DFT results

formula & symmetry & system & method & remark & substitution energy E_sub [eV] \\
\hline
TaMoSe4 & P-6m2 & point defect Bi_Ta, 1/4 substitution & PET-OMAD-S (machine-learned potential) & doubtful: it includes the strain energy of another functional's geometry & 4.11 \\